Computed values

compound	symmetry	system	method	result
GdNiAs	P6_3/mmc	in the LaNiAs lattice	PBEsol+DMFT	largest long-lived d-shell local moment in the paramagnetic state 0.040 μ_B; maximum equal-time d-shell moment 0.983 μ_B; effective mass enhancement 1.121
RuNi5Sn2	I4/mmm	-	PBEsol+DMFT	largest long-lived d-shell local moment in the paramagnetic state 0.330 μ_B; maximum equal-time d-shell moment 1.486 μ_B; effective mass enhancement 1.668
Ba2Au2CoO2Se2	I4/mmm	-	PBEsol+DMFT	largest long-lived d-shell local moment in the paramagnetic state 2.859 μ_B; maximum equal-time d-shell moment 2.897 μ_B
TiIrCoIn	F-43m	in the ScIrCoIn lattice	PBEsol+DMFT	largest long-lived d-shell local moment in the paramagnetic state 0.927 μ_B; maximum equal-time d-shell moment 1.601 μ_B; effective mass enhancement 2.819